First-principles data

formula & space group & case & theory & calculated band gap [eV] \\
\hline
In$_{5}$Mg$_{3}$Ni$_{4}$ & P-43m, #215 & at the lattice parameters of Pt$_{4}$Mg$_{3}$In$_{5}$ & HISS & 0.0 \\
Cd$_{4}$SnSe$_{5}$ & I-4, #82 & biaxially strained by +3% in the (001) plane & HSE06 & 1.9 \\
ZrCaK$_{2}$S$_{4}$ & P2/m, #10 & - & HSE06 & 2.1 \\
AlInSrTe$_{2}$Se$_{2}$ & Pnc2, #30 & - & DD-r²SCANH & 2.3 \\
V2MoCr & Fm-3m & +1.5% uniaxial strain along [110], other dimensions held & HISS & 0.0 \\
ScGaRb$_{2}$O$_{4}$ & P2/m, #10 & at the lattice parameters of K$_{2}$GaScO$_{4}$ & HSE06 & 5.0 \\
CuSr$_{2}$O$_{2}$Br & R-3m, #166 & - & r²SCAN & 2.8 \\
NbAu2Zn3 & P4/mmm & - & HSE12s & 0.0 \\
Al5P2As3 & I-4m2 & at 3 GPa & HSE06 & 2.1 \\
dipotassium ditelluride & Pbam, #55 & ε$_{biax}$ = -2.4% in the (001) plane, all other strains zero & HSE06 & 1.5 \\
Al2AsBi & I-42d & on the lattice of Ga2AsBi & PBEsol & 0.7 \\
Sn$_{3}$Rh$_{2}$Ge & Fmm2, #42 & - & BEEF-vdW & 0.0 \\
Hg$_{4}$Se$_{2}$STe & Pm, #6 & - & HLE17 & 0.0 \\
Ga2PN & P-4m2 & - & LC-ωPBE & 5.1 \\
ZnPt$_{2}$Mg$_{3}$Si$_{2}$ & P3m1, #156 & - & HISS+SOC & 0.0 \\
InZnGaAl2 & I4mm & - & r²SCAN & 0.0 \\